{"compound": "Zr₅Sn₃P", "space_group": "P6₃/mcm, no. 193", "system": "lead at the tin position, 1 out of 12", "method": "DFT (PBEsol)", "energy of substitution [eV]": 0.76}
{"compound": "ordered InAs₀.₄Sb₀.₆", "space_group": "Cm, no. 8", "system": "selenium at the antimony position (site 2 of 3), 1 out of 9", "method": "DFT (r2SCAN)", "remark": "doubtful", "energy of substitution [eV]": -0.51}